Computed values

At the optB88-vdW//rev-vdW-DF2 level, the reaction Sc(Me-amd)3(g) + SiH3CH3(g) → ScSi(s) + 3 C2H4(g) + 6 HCN(g) + 11/2 H2(g) + CH4(g) (Me-amd: N,N'-dimethylacetamidinate) (remark: this method missed its lab check, putting depositions too far uphill) shows a reaction energy from total electronic energies of 13.99 eV, a free energy change of the reaction at 200 °C, 1 bar of each gas of 3.29 eV, a free energy change of the reaction at 300 °C, 1 bar of each gas of 1.40 eV and a free energy change of the reaction at 400 °C, 1 bar of each gas of -0.49 eV.
At the RPBE//rev-vdW-DF2 level, the reaction IrCp(CO)2(g) + 1/2 H2(g) → Ir(s) + CpH(g) + 2 CO(g) (remark: this method missed its lab check, putting depositions too far uphill) shows a reaction energy from total electronic energies of 1.24 eV, a free energy change of the reaction at 200 °C, 1 bar of each gas of 0.11 eV, a free energy change of the reaction at 300 °C, 1 bar of each gas of -0.11 eV and a free energy change of the reaction at 400 °C, 1 bar of each gas of -0.33 eV.
According to optB88-vdW//rev-vdW-DF2, the reaction 8/3 Ni2Al3(s) + NiCp(NO)(g) → 1/3 Al2O3(s) + 19/3 NiAl(s) + AlN(s) + 15/4 C(s) + 5/4 CH4(g) (remark: this method missed its lab check, putting depositions too far uphill) has a reaction energy from total electronic energies of -10.93 eV, a free energy change of the reaction at 200 °C, 1 bar of each gas of -10.79 eV, a free energy change of the reaction at 300 °C, 1 bar of each gas of -10.75 eV and a free energy change of the reaction at 400 °C, 1 bar of each gas of -10.71 eV.
At the r²SCAN+rVV10//rev-vdW-DF2 level, the reaction 19 Mo2N(s) + Mo(N(CH3)2)4(g) → 8 Mo2C(s) + 23 MoN(s) + 12 H2(g) (remark: this method missed its lab check, putting depositions too far uphill) shows a reaction energy from total electronic energies of -6.39 eV, a free energy change of the reaction at 200 °C, 1 bar of each gas of -13.75 eV, a free energy change of the reaction at 300 °C, 1 bar of each gas of -14.73 eV and a free energy change of the reaction at 400 °C, 1 bar of each gas of -15.71 eV.